Ru (#194), Al_Ru–P_Ru defect pair, 96-site supercell, 2.95 Å apart, on lattice sites 2.71 Å apart, sharing 3 host neighbours | r²SCAN | d_min(P-Ru) 2.54 Å | P off-site displacement 0.20 Å